Simulation summary

Crystal, System, Theory, Result
bare W(211), "recoil ejection of W from the surface, kick along the outward normal to the W atom, which has 8 W-W bonds to the surface and is outermost, 0.98 nm² cell at 0 K, one trajectory after a recoil of 10.59 eV", r2SCAN molecular dynamics, ΔE_pot(t = 16.35 fs) 1.60 eV; ΔE_pot(t = 35.12 fs) 3.94 eV; ΔE_pot(t = 53.43 fs) 5.55 eV; ΔE_pot(t = 79.5 fs) 7.08 eV; ΔE_pot(t = 111.63 fs) 8.28 eV; ΔE_pot(t = 147.63 fs) 9.01 eV
"initially bare TiN(100), then modified (added O: 11.2 per nm²)", "recoil ejection of O from the surface, kick along the outward normal to the O atom, which has 2 O-Ti bonds to the surface and is outermost, 0.71 nm² cell at 0 K, one trajectory after a recoil of 10.04 eV", r2SCAN molecular dynamics, ΔE_pot(t = 5.01 fs) 1.41 eV; ΔE_pot(t = 10.73 fs) 4.13 eV; ΔE_pot(t = 16.65 fs) 5.91 eV; ΔE_pot(t = 25.47 fs) 7.12 eV; ΔE_pot(t = 36.48 fs) 8.06 eV; ΔE_pot(t = 49.93 fs) 8.41 eV